DFT results

| compound | symmetry | system | theory | result | lab value |
|---|---|---|---|---|---|
| SiS2 | No. 33 | treated as non-magnetic | r2SCAN+rVV10 | enthalpy of formation -0.72 eV per atom | SiS2 (Ibam): formation enthalpy = -250.6 kJ/mol (298 K) |
| WMo3O8 | No. 12 | - | r2SCAN+U | max. atomic moment 1.57 Bohr magnetons; magnetisation μ0M 0.66 T; absolute value of the spin polarization at EF 100 %; energetic preference for ferromagnetism over the lowest-lying alternative ordering 5.6 meV per magnetic atom | - |